{"formula": "TiIrCdAl", "sg": "No. 216", "xc": "PBEsol", "directionally averaged hole effective mass (harmonic mean) [m₀]": 0.735, "G_VRH [GPa]": 34.60, "Hill-averaged Young's modulus [GPa]": 97.29, "C11 [GPa]": 182.0, "C12 [GPa]": 167.1}
{"formula": "Li2TiSe3", "sg": "No. 44", "xc": "mTASK", "remark": "doubtful", "directionally averaged hole effective mass (harmonic mean) [m₀]": 1.832}
{"formula": "BaPdO3", "sg": "No. 186", "xc": "PBEsol", "remark": "doubtful", "directionally averaged hole effective mass (harmonic mean) [m₀]": 3.154}
{"formula": "Mg2CdZnSe4", "sg": "Amm2", "xc": "PBEsol", "directionally averaged hole effective mass (harmonic mean) [m₀]": 0.370, "G_VRH [GPa]": 17.23, "Hill-averaged Young's modulus [GPa]": 46.51, "VRH Poisson's ratio": 0.350, "longitudinal wave velocity of the polycrystalline aggregate [km s⁻¹]": 4.126}
{"formula": "La2YTl3S3TeSe2", "sg": "No. 1", "xc": "HSE06", "directionally averaged hole effective mass (harmonic mean) [m₀]": 0.385, "E_mix (ref. La3Tl3S3TeSe2 and Y3Tl3S3TeSe2, both Cm) [meV per atom]": 4.473}
{"formula": "Cs2Rb2TeHI", "sg": "No. 44", "xc": "rev-vdW-DF2", "directionally averaged hole effective mass (harmonic mean) [m₀]": 0.975, "G_VRH [GPa]": 5.83, "Hill-averaged Young's modulus [GPa]": 15.13, "Γ-point frequency of the computational cell's topmost phonon branch [1/cm]": 713.0, "VRH Poisson's ratio": 0.297, "longitudinal wave velocity of the polycrystalline aggregate [km s⁻¹]": 2.326}
{"formula": "Al6TeO12", "sg": "No. 148", "xc": "r²SCAN", "directionally averaged hole effective mass (harmonic mean) [m₀]": 1.166, "G_VRH [GPa]": 123.5, "Hill-averaged Young's modulus [GPa]": 315.2, "C11 [GPa]": 404.1, "C12 [GPa]": 140.2}
{"formula": "Cd4SnSiO8", "sg": "No. 82", "xc": "PBEsol+D3(BJ)", "directionally averaged hole effective mass (harmonic mean) [m₀]": 2.984}
{"formula": "ScGa4AlN6", "sg": "No. 156", "xc": "OFR2", "directionally averaged hole effective mass (harmonic mean) [m₀]": 0.628}
{"formula": "Ca4BiSeSI", "sg": "No. 119", "xc": "r2SCAN+D4", "remark": "doubtful", "directionally averaged hole effective mass (harmonic mean) [m₀]": 0.454}
{"formula": "C2MgN2S2", "sg": "P21/c", "xc": "LDA", "remark": "doubtful", "directionally averaged hole effective mass (harmonic mean) [m₀]": 2.275}
{"formula": "Be2Zn2Se3S", "sg": "No. 8", "xc": "r2SCAN+D3(BJ)-ATM", "directionally averaged hole effective mass (harmonic mean) [m₀]": 0.399}